{"compound": "adsorbed AlH(CH3) on Al-terminated Al3Ta(110) carrying 17.2 pre-adsorbed F per nm²", "system": "slab cell with a surface area of 1.4 nm²", "method": "rev-vdW-DF2", "remark": "the surface itself rearranges; the layer rearranges into a lower form than its reference; an adsorbed state may be short-lived; the layer has a lower arrangement that the search missed; may include a further rebuilding of the surface; the layer is metastable", "d_Al–H of the adsorbed species [Å]": 1.91}